{"compound": "freestanding ZrO₂ thin film with (111) surfaces and 5 cation layers derived from the cubic P4̄3m structure", "system": "45 Å² surface cell, 1 HF added to each of the top and bottom faces", "method": "PBEsol on r²SCAN+rVV10 geometries", "remark": "not checked against measurements", "energy of the parent bulk crystal relative to the bulk monoclinic (P21/c) phase [meV per cation]": 100.1}
{"compound": "free-standing HfO₂ slab (parent phase: polar orthorhombic Pca21, orientation: (001), cation layers: 4)", "system": "polar axis: c, supercell: 1x2, area: 52 Å², O²⁻ moved from − face to + face: 1 per supercell, face signs: as-cut polarization", "method": "LDA on r²SCAN+rVV10 geometries", "remark": "not checked against measurements", "energy of the parent bulk crystal relative to the bulk monoclinic (P21/c) phase [meV per cation]": 48.6}
{"compound": "free-standing Hf₀.₅Zr₀.₅O₂ slab (parent phase: polar orthorhombic Pca21, orientation: (011), cation layers: 4)", "system": "polar c axis, layer-by-layer Hf/Zr ordering, no adsorbates", "method": "HSE06 on r²SCAN+rVV10 geometries", "remark": "not checked against measurements", "energy of the parent bulk crystal relative to the bulk monoclinic (P21/c) phase [meV per cation]": 66.5}